First-principles data

r2SCAN meta-GGA run on trigonal AgNi2S3 [P-3m1] finished: free-carrier plasma frequency = 0.60 eV, RMS Fermi velocity = 2.37 ×10⁵ m/s, bulk resistivity × electron mean free path = 358 ×10⁻¹⁶ Ω m², min. plasma freq. = 0.37 eV, largest principal value of ωp = 0.68 eV, resistivity × MFP along the best axis = 285 ×10⁻¹⁶ Ω m²